RPBE//r²SCAN+rVV10 run on initially clean GaAs(110) after adsorption of 11.8 H atoms per nm², removal of one surface atom as GaH2(g), 1.35 nm² slab cell (remark: not checked against measurements; a rebuilt layer, which a real surface needn't reach; an upper bound) finished: removal energy (at the easiest site found, with any ligands taken from the surface) = 2.81 eV
DFT (r2SCAN) run on amorphous Ga-Zn-O with Ga:Zn = 2:1, O atom (bonded to 3 Ga at 1.83 to 1.87 Å), quenched structure 5, no defects (remark: such values missed their lab check; a learned potential made the glass) finished: quadrupole coupling C_Q of ¹⁷O = 4.40 MHz, field-gradient asymmetry η = 0.52
DD-r²SCAN run on HfO4Zr (space group Pc, #7), Ga at the Hf position complexed with Si at the Hf position, ordered phase of the alloy, minimum-energy defect configuration at each q (remark: not checked against measurements) finished: relaxation volume (charge -1, Fermi level at the valence band top) = 2.9 Å³, relaxation volume (charge -1, Fermi level at the conduction band bottom) = 0.8 Å³, slope of the formation energy with tensile biaxial strain in the (001) plane (charge -1, Fermi level at the valence band top) = -124 meV/%, slope of the formation energy with tensile strain under uniaxial stress along [100] (charge -1, Fermi level at the valence band top) = -86 meV/%
DD-PBE0 run on N on O's site in amorphous Ga-Zn oxide (Ga:Zn = 1:2) (remark: a learned potential made the glass; not checked against measurements, and a related check on crystals missed) finished: standard deviation over sites of the reaction energy of filling the O vacancy (from ½N2, charge 0 when empty and -1 when filled, Fermi level at the conduction band minimum) = 0.45 eV, standard deviation over sites of the reaction energy of filling the O vacancy (from ½N2, charge +2 when empty and -1 when filled, Fermi level at the conduction band minimum) = 0.67 eV
G0W0@ωB97X-D3(BJ)//ωB97X-D3(BJ) run on gaseous HfF2(NMe2), name: (dimethylamido)difluorohafnium (remark: not checked against measurements) finished: binding energy of occupied level 13 (counted from the highest, with levels of like energy grouped) = 23.4 eV, binding energy of occupied level 14 (counted from the highest, with levels of like energy grouped) = 27.7 eV, binding energy of occupied level 15 (counted from the highest, with levels of like energy grouped) = 34.6 eV, binding energy of occupied level 16 (counted from the highest, with levels of like energy grouped) = 35.3 eV
r²SCAN + transition-state theory with a kT/h prefactor run on germanium dangling bond with two Si back-bonds and one Ge back-bond near the SiO2/Si0.5Ge0.5(001) interface, Si0.5Ge0.5 relaxed, 1.4 Å into the Si0.5Ge0.5 from interface 1, total charge +1, reaction: Ge-H + H on an anion → bare Ge + H2 (remark: one path at one site in one model; the same calculation in HSE06 missed its lab check) finished: log10 of the zero-point-corrected reverse rate per second (at 125 °C) = 8.0, log10 of the zero-point-corrected reverse rate per second (at 400 °C) = 10.3
harmonic transition-state theory on rev-vdW-DF2 run on CH4* dissociation to CH3* + H* on the Ti5Si3(0001) surface exposing both Si and Ti (remark: this method missed its lab check on barriers; the program warned about an electronic state) finished: log10 of the forward rate constant in s⁻¹ (200 °C) = 8.2, log10 of the forward rate constant in s⁻¹ (300 °C) = 8.7, log10 of the forward rate constant in s⁻¹ (400 °C) = 9.1, log10 of the backward rate constant in s⁻¹ (300 °C, per site at unit coverages) = -6.3, log10 of the reaction probability per collision from the gas (300 °C) = -3.3
LAK on r²SCAN geometries run on amorphous In-Zn-O with In:Zn = 1:2, Zn atom (bonded to 5 O; 3.94 Å from the defect) at an O vacancy holding two H (charge 0; as two H on metals; the missing O was bonded to 1 In and 3 Zn; nearest metals Zn at 1.9 Å, Zn at 2.0 Å, In at 2.1 Å, Zn at 2.7 Å and Zn at 2.9 Å) (remark: such values missed their lab check; a learned potential made the glass; the sign means little, as η is near 1) finished: quadrupole coupling C_Q of ⁶⁷Zn = 8.1 MHz
DFT (r2SCAN) run on Ru substituting for Al at the Σ5 (210)[001] symmetric tilt grain boundary in NiAl with the CsCl structure, substitutional at the most compressed Al site, one solute per 0.73 nm² (remark: not checked against measurements) finished: segregation energy from a substitutional site in bulk NiAl (negative if bound) = -0.08 eV
RPBE//r²SCAN+rVV10 run on (101) surface of α-cristobalite SiO2 with 4.9 Q³ silanols per nm², reaction O-SiH2(NEt2)* + OH → O-SiH2(NEtCHMe)* + H2O (hydrogen abstraction by a radical; following O-H* + SiH2(NEt2)2 → O-SiH2(NEt2)* + HNEt2; the grafted Si is bonded to one O of the surface), A_cell = 1.63 nm² (remark: not checked against measurements; no saddle was found) finished: overall barrier (largest rise from any state to a later one, desorption included) = 0.06 eV
HSE06-D3(BJ)//r²SCAN+rVV10 run on bare monoclinic HfO2(-111), reaction Sn(NMe2)4 → Sn(NMe2)3* + NMe2* (dissociative adsorption), in-plane supercell area 1.31 nm² (remark: r2SCAN+rVV10 missed its lab check on barriers; a higher saddle may lie on the way; a lower path may exist; crowded by its periodic images; the saddle covers only a later part of the step) finished: activation barrier (from the adsorbed state) = 0.64 eV, transition-state energy (relative to the separated reactants) = -2.88 eV, overall barrier (largest rise from any state to a later one) = 0.64 eV
HSE06 (partly with r²SCAN force constants) + T-matrix and Boltzmann transport run on OZn, Cr at the Zn position, q = +1, S = 3/2, n_def = 1×10²⁰ cm⁻³, without phonon–carrier scattering, orientational average (remark: the same calculation in r2SCAN missed its lab check on dopants that give free carriers; the defect's scattering is probably a little low; leaves out scattering by the defect's spin or reorientation) finished: lattice thermal conductivity at 300 K (free paths limited by boundaries to 20 nm) = 9.83 W/(m K), lattice thermal conductivity at 300 K (free paths limited by boundaries to 100 nm) = 18.1 W/(m K), lattice thermal conductivity at 300 K (free paths limited by boundaries to 1000 nm) = 27.9 W/(m K)
RPBE on r²SCAN geometries run on Ta2N (space group P-31m), Cr migration by the vacancy mechanism, on Ta's site, paired with a vacancy of Ta (remark: not checked against measurements; activation energies built on it missed their lab check) finished: migration barrier (within the (001) plane) = 2.87 eV, upper bound on the migration barrier (in all three dimensions) = 3.59 eV, top of the highest hop in which the guest moves (above the lowest guest-vacancy pair) = 2.67 eV
HISS run on beta-Ga2O3 (space group C2/m, #12), Sb at the Ga position, Ga site in a shell of 6 O, mean radius 2.00 Å, charge states +2 and +1 with net moments of 0 μB and 1 μB respectively (remark: one charge is never the lowest (negative U); the host also self-traps holes; such barriers missed their lab check, and real ones can be far lower) finished: classical capture barrier from the configuration-coordinate curves (hole capture at charge +1) = 1.48 eV
RPBE ΔSCF on r²SCAN+rVV10 geometries run on bare C54-TiSi2(001), surface Ti atom (bonded to 8 Si, and to Cl and Mo of the adsorbate; 0.1 Å above the adsorbate-free surface's top heavy atom) beside reacted MoOCl4 (split into Cl2Mo (on Si and Ti), O (on Si and Ti) and 2 × Cl (on Ti)), coverage 0.64 per nm² (remark: its lab check passed, but had no case like this; the thin slab distorts; the surface is metastable, as it has a lower form; other products may be lower) finished: core-level Ti 2p3/2 binding-energy shift (relative to the substrate's own line) = 0.63 eV
DFT (r2SCAN) run on N dangling bond bonded to three Ga in the Al2SiO5/GaN(0001) interfacial region, 1.1 Å into the GaN from interface 2, the N face, (000-1), of GaN against Al2SiO5, total charge 0, reaction: N-H + H′2 → N-H′ + HH′ (remark: one path at one site in one model; not checked against measurements) finished: energy of the initial state relative to the neutral passivated site alone and H2 in the gas = 1.17 eV, energy of the transition state relative to the neutral passivated site alone and H2 in the gas = 2.70 eV, energy of the final state relative to the neutral passivated site alone and H2 in the gas = 1.17 eV